Calculated properties

SiH on Si-terminated Mo3Si(110) with 8.9 C atoms per nm² preadsorbed, A = 1.35 nm² by r2SCAN+rVV10//rev-vdW-DF2 (remark: the same calculation in rev-vdW-DF2 missed its lab check on clean surfaces; the surface itself rearranges; the layer rearranges into a higher form than its reference, and a lower one may exist; may include a further rebuilding of the surface) => formation energy ΔEf with respect to gaseous SiH4 and H2 0.11 eV
CCF2 adsorbed on Ir(100) by r2SCAN+rVV10//rev-vdW-DF2 (remark: the same calculation in rev-vdW-DF2 missed its lab check) => reaction energy to form it from the gases CH4, HF and H2 2.97 eV
a-In2O3:O_i, mean over sites, EF = E_CBM, vs. ½O2 by HSE06 (remark: a learned potential made the glass; not checked against measurements, and a related check on crystals missed) => formation energy at charge -2 -0.29 eV
C2 adsorbed on Rh(111) with a precoverage of 3.0 CHC nm⁻², A = 1.01 nm² by rev-vdW-DF2 (remark: this method missed its lab check on clean surfaces) => formation energy ΔEf with respect to gaseous CH4 and H2 3.80 eV, change in adsorption energy relative to the clean surface (positive = weaker binding) 0.28 eV
adsorbed CH2OH on Ru(0001) bearing 1.3 preadsorbed 1,1,1,5,5,5-hexafluoroacetylacetonate (hfac) groups per nm², 1.59 nm² cell, hfac: hexafluoroacetylacetonate by r2SCAN+rVV10//rev-vdW-DF2 (remark: the same calculation in rev-vdW-DF2 missed its lab check on clean surfaces) => reaction energy to form it from the gases CH4, H2O and H2 0.40 eV
HfCp2Cl adsorbed on Si-terminated HfSi(210) (axes b < c < a) by r2SCAN+rVV10//rev-vdW-DF2 (remark: the same calculation in rev-vdW-DF2 missed its lab check) => formation energy relative to Hf(s), CH4(g), HCl(g) and H2(g) 7.67 eV
interstitial oxygen near the interface between amorphous ZrO2 and the underlying amorphous Al2O3, depth 0.9 Å in amorphous Al2O3 measured from interface 1, bonds to 2 Al and 1 Zr in the +2 charge state and to 3 Al in the -2 state, Fermi energy at the VBM of a-ZrO2, referenced to molecular O2 by r²SCAN (remark: one site in one model; the defect moves or rebonds away from this site; not checked against measurements) => formation energy of the defect with charge q = +2 -0.70 eV, formation energy of the defect with charge q = 0 0.22 eV
N_O near the a-Al2O3/a-InGaZn4O7 interface, 2.3 Å into the amorphous Al2O3 from interface 1, at a site bonded to 4 Al, Fermi level at the VBM of amorphous InGaZn4O7, against N2 molecules and O2 molecules by HISS (remark: one site in one model; not checked against measurements) => formation energy of the defect with charge q = +1 3.44 eV, formation energy of the defect with charge q = 0 5.59 eV, formation energy of the defect with charge q = -1 7.91 eV
CHC adsorbate on Ni2Al3(10-11), Al-terminated by rev-vdW-DF2 (remark: this method missed its lab check) => formation energy ΔEf with respect to gaseous CH4 and H2 2.69 eV
Zn on Hf's site near the interface of amorphous HfO2 on amorphous InGaZn4O7, 1.0 Å into the amorphous HfO2 from interface 2, at a site bonded to 7 O, Fermi level at the VBM of amorphous InGaZn4O7, against hcp Zn and hcp Hf by HSE06 (remark: one site in one model; includes a wider rearrangement of the stack; a hybrid's energy for a metal is a doubtful reference; not checked against measurements) => formation energy of the defect with charge q = +1 7.98 eV
gold (Au) (space group #225), neutral vacancy by PBEsol on r2SCAN geometries (remark: not checked against measurements) => defect formation energy, ΔEf 0.66 eV
a Ga vacancy near the interface of HfO2 on GaN(0001), 0.9 Å into the GaN from interface 1, the Ga face, (0001), of GaN against HfO2, at a site bonded to 3 N + 1 O, Fermi level at the VBM of GaN, against α-Ga by HISS (remark: one site in one model; a hybrid's energy for a metal is a doubtful reference; not checked against measurements) => formation energy of the defect with charge q = -1 8.96 eV, formation energy of the defect with charge q = -2 11.11 eV, formation energy of the defect with charge q = -3 13.69 eV